Computed values

C2GaGeV4 (space group P-6m2, #187) by DFT-r2SCAN -> bulk modulus 195 GPa
Ba3MnNb2O9 (space group P-3m1) by DFT-r2SCAN -> bulk modulus 143 GPa
Y2Mo3Si4 (space group P21/c) by DFT (LDA) -> bulk modulus 176 GPa
ordered In0.5Ga1.5O3 (space group Cm, #8) by DFT-r2SCAN -> bulk modulus 100 GPa
nickel monophosphide (space group Pbca, #61) by DFT-r2SCAN -> bulk modulus 163 GPa
AlCuSSe (space group Cc, #9) by DFT-r2SCAN -> bulk modulus 80 GPa
LaNi4O12Sb3 (space group P1, #1) by r²SCAN+U+rVV10 -> bulk modulus 131 GPa
nickel(II) phosphate (space group Cmce, #64) by r²SCAN+U -> bulk modulus 168 GPa